Calculated properties

Q: What does DFT (PBEsol) give for Ag2 In1 O4 Sc1 in P-3m1?
A: The lowest q = 0 optical phonon frequency ν_opt (minus sign if imaginary) is 32.68 1/cm.